Calculated properties

Within vdW-DF-C09, ordered RbMg0.5Cd0.5F3 (space group No. 225) (under biaxial strain of +2.25% in the (001) plane, other dimensions fixed) is found to have an elastic strain energy of 7.553 meV atom⁻¹ and an average in-plane stress (tensile positive) of 3.405 GPa.
Zr2As (space group I4/mmm) (-1% uniaxial strain along [001]) was studied in PET-OMAD-S (machine-learned potential), where its elastic strain energy equals 1.165 meV atom⁻¹ and its uniaxial tensile stress (negative in compression) equals -2.038 GPa.
delafossite AgAlO2 (space group R-3m) (+1.5% biaxial strain in the (10-10) plane, other dimensions held) was studied in DFT-r2SCAN, where its elastic strain energy equals 6.767 meV atom⁻¹ and its average in-plane stress (tensile positive) equals 6.613 GPa.
Within optB88-vdW, tetragonal perovskite strontium hafnate ((110) biaxial strain, ε = +1.5%) is found to have an elastic strain energy of 7.038 meV atom⁻¹ and an average in-plane stress (tensile positive) of 5.334 GPa.
Within DFT-PBEsol, Ca4MgTe5 (space group No. 71) ((001) biaxial strain, ε = +2%) is found to have an elastic strain energy of 6.011 meV atom⁻¹ and an average in-plane stress (tensile positive) of 1.556 GPa.
SO3 (sulfur trioxide) (space group No. 14) (shear strain of +4.5% between the [001] and [010] directions) was studied in r²SCAN+rVV10, where its elastic strain energy equals 0.798 meV atom⁻¹ and its shear stress equals 0.456 GPa.
ordered GaP0.2As0.2Sb0.6 (space group No. 160) ((10-10) biaxial strain, ε = +0.8%) was studied in DFT-HSE06, where its elastic strain energy equals 1.366 meV atom⁻¹ and its average in-plane stress (tensile positive) equals 1.036 GPa.
Within PET-OMat-S (machine-learned potential), Ca2In3GaTe8 (space group Pm) (+2.4% biaxial strain in the (010) plane) is found to have an elastic strain energy of 6.284 meV atom⁻¹ and an average in-plane stress (tensile positive) of 1.125 GPa.
ordered Mg0.6Zn0.4Se (space group No. 119) ([110] axis strained uniaxially by +3%) was studied in r²SCAN+D3(BJ), where its elastic strain energy equals 2.480 meV atom⁻¹ and its uniaxial tensile stress (negative in compression) equals 1.138 GPa.
Li3ClI2 (space group No. 44) (under biaxial strain of +1.5% in the (001) plane, other dimensions fixed) was studied in DFT-PBEsol, where its elastic strain energy equals 1.511 meV atom⁻¹ and its average in-plane stress (tensile positive) equals 0.570 GPa.
Within DFT (LDA), zinc-blende Si0.5Ge0.5 (space group No. 216) ([001] axis strained uniaxially by +3.6%) is found to have an elastic strain energy of 9.679 meV atom⁻¹ and a uniaxial tensile stress (negative in compression) of 4.247 GPa.
Al5As4Sb (space group I-4m2) (-0.5% uniaxial strain along [001]) was studied in DFT-PBEsol, where its elastic strain energy equals 0.129 meV atom⁻¹ and its uniaxial tensile stress (negative in compression) equals -0.322 GPa.
2H-molybdenum ditelluride (space group No. 194) (shear strain of +1.5% between the [1-100] and [0001] directions) was studied in rVV10, where its elastic strain energy equals 0.316 meV atom⁻¹ and its shear stress equals 0.236 GPa.
Within Stillinger-Weber (force field), ordered Hg0.5Zn0.5S (space group No. 33) ((001) biaxial strain, ε = +1%) is found to have an elastic strain energy of 1.381 meV atom⁻¹ and an average in-plane stress (tensile positive) of 0.948 GPa.
GeSb2S2Te2 (space group No. 160) (shear strain of +3.6% between the [11-20] and [0001] directions) was studied in r²SCAN+rVV10, where its elastic strain energy equals 2.318 meV atom⁻¹ and its shear stress equals 0.727 GPa.
ordered SrRu2SiAs0.5P0.5 (space group No. 38) ([010] axis strained uniaxially by -2%) was studied in MACE-MPA-0 (machine-learned potential), where its elastic strain energy equals 5.436 meV atom⁻¹ and its uniaxial tensile stress (negative in compression) equals -4.696 GPa.
Hg2SnSiAs4 (space group I-4) (+2% biaxial strain in the (001) plane) was studied in SG4, where its elastic strain energy equals 4.290 meV atom⁻¹ and its average in-plane stress (tensile positive) equals 1.302 GPa.
Pt5Au (space group No. 123) ((001) biaxial strain, ε = -2.4%) was studied in BEEF-vdW (remark: doubtful), where its elastic strain energy equals 11.03 meV atom⁻¹.
ordered CdSe0.6Te0.4 (space group No. 44) ((010) biaxial strain, ε = +1.6%) was studied in DFT-PBEsol, where its elastic strain energy equals 3.510 meV atom⁻¹ and its average in-plane stress (tensile positive) equals 1.155 GPa.
Sc2InN3 (space group No. 139) ((001) biaxial strain, ε = +0.75%) was studied in DFT-r2SCAN, where its elastic strain energy equals 1.409 meV atom⁻¹ and its average in-plane stress (tensile positive) equals 2.782 GPa.
Within DFT-PBEsol, ordered Cs0.5K0.5InO (space group No. 8) (shear strain of +1.2% between the [001] and [010] directions) is found to have an elastic strain energy of 0.194 meV atom⁻¹ and a shear stress of 0.206 GPa.
AgCNS (space group No. 58) (under biaxial strain of +1.5% in the (001) plane, other dimensions fixed) was studied in r²SCAN+D3(BJ)+SOC, where its elastic strain energy equals 1.646 meV atom⁻¹ and its average in-plane stress (tensile positive) equals 0.862 GPa.
Within AM05, lime (calcium oxide) ((111) biaxial strain, ε = -3%) is found to have an elastic strain energy of 19.54 meV atom⁻¹ and an average in-plane stress (tensile positive) of -7.985 GPa.
Within r²SCAN+D4, ordered AlAs0.4P0.6 (space group No. 160) ((0001) biaxial strain, ε = -0.75%) is found to have an elastic strain energy of 1.451 meV atom⁻¹ and an average in-plane stress (tensile positive) of -1.472 GPa.
NaGeSb (space group No. 186) ((0001) biaxial strain, ε = +1%) was studied in vdW-DF3-opt2, where its elastic strain energy equals 1.136 meV atom⁻¹ and its average in-plane stress (tensile positive) equals 0.672 GPa.
RhTeS2 (space group C2/m) (+2.4% biaxial strain in the (001) plane, other dimensions held) was studied in PET-OMat-S (machine-learned potential), where its elastic strain energy equals 12.77 meV atom⁻¹ and its average in-plane stress (tensile positive) equals 3.637 GPa.
Al (aluminum) (space group No. 225) (shear strain of +3.38% between the [001] and [110] directions) was studied in EAM (force field), where its elastic strain energy equals 1.890 meV atom⁻¹ and its shear stress equals 1.089 GPa.
In2O3 (indium oxide) (space group No. 148) (shear strain of +0.75% between the [11-20] and [1-100] directions) was studied in MACE-MPA-0+D3(BJ) (machine-learned potential), where its elastic strain energy equals 0.173 meV atom⁻¹ and its shear stress equals 0.539 GPa.
ordered Mg0.4Cd0.6Te (space group No. 119) ([100] axis strained uniaxially by +2.4%) was studied in DFT-PBEsol, where its elastic strain energy equals 2.200 meV atom⁻¹ and its uniaxial tensile stress (negative in compression) equals 0.866 GPa.
ordered InSe0.5S0.5 (space group No. 8) ([010] axis strained uniaxially by +1%) was studied in rev-vdW-DF2, where its elastic strain energy equals 0.404 meV atom⁻¹ and its uniaxial tensile stress (negative in compression) equals 0.516 GPa.
BaSr2ZnSi2O8 (space group P-3m1) (-2.25% biaxial strain in the (11-20) plane, other dimensions held) was studied in TM, where its elastic strain energy equals 14.22 meV atom⁻¹ and its average in-plane stress (tensile positive) equals -7.459 GPa.
Within PET-MAD-S 1.6 (machine-learned potential), BN (space group F-43m) (+0.8% biaxial strain in the (110) plane) is found to have an elastic strain energy of 2.344 meV atom⁻¹ and an average in-plane stress (tensile positive) of 7.772 GPa.